First-principles data

C in Fd-3m, Al on C's site next to N on C's site, charge -1, spin 1/2, about Cs symmetry, nucleus: C with 4 C at 1.49 to 1.55 Å, 1.49 Å from the atom with the most spin, mean of 2 alike
functional: HSE06 hybrid DFT
principal ¹³C hyperfine value (smallest in size): -23.6 MHz
principal ¹³C hyperfine value (middle in size): -26.0 MHz
principal ¹³C hyperfine value (largest in size): -26.9 MHz
core-polarization part of the isotropic ¹³C hyperfine coupling: 3.12 MHz

4H-SiC, C_Si-Si_C pair, 4H polytype, charge +1, spin 1/2, on the hexagonal site of C and the quasi-cubic site of Si, about Cs symmetry, nucleus: C with 4 Si at 1.87 to 1.91 Å, 3.11 Å from the atom with the most spin, mean of 2 alike
functional: HSE06 hybrid DFT
principal ¹³C hyperfine value (smallest in size): 6.11 MHz
principal ¹³C hyperfine value (middle in size): 6.32 MHz
principal ¹³C hyperfine value (largest in size): 43.7 MHz
core-polarization part of the isotropic ¹³C hyperfine coupling: -14.2 MHz